3C-silicon carbide, W-for-C substitution by DD-RSH-CAM (remark: spin-orbit coupling matters here, and is left out; less sure for a partly filled d or f shell; a charge may not be stable) → (4+/2+) transition level above the valence band 0.04 eV, (4+/2+) transition level below the conduction band 2.40 eV
P on Se's site in free-standing monolayer SnSe (puckered) by rev-vdW-DF2 (remark: a shallow level, mostly set by the cell's size; depends on the cell's size; such values missed their lab check) → (0/-) acceptor level above the valence band 0.24 eV, (0/-) acceptor level below the conduction band 0.78 eV, (0/-1) charge transition level relative to the vacuum level -4.30 eV